gaseous CuO(hfac) (hfac: hexafluoroacetylacetonate) was studied in ωB97M-V//ωB97X-D3(BJ) (remark: the singlet is spin-contaminated, so the true gap may be twice this), where its ΔE$_{ST}$ (singlet minus triplet) equals 25.9 kJ/mol. Within PBE0-D3(BJ)//ωB97X-D3(BJ), gaseous Ru(NH2NH)Cl3 is found to have a ΔE$_{ST}$ (singlet minus triplet) of 16.1 kJ/mol and an energy of the quintet relative to the triplet of 39.0 kJ/mol.